1. HMn2NaO5 in Cm: SCAN (remark: not the ground state) D(E) averaged from about 0.2 eV below to about 0.2 eV above E_F 0.226 states/eV per atom, spin polarization ratio near the Fermi energy 48.53 %, maximum spin magnetic moment on a single atom 2.922 μ_B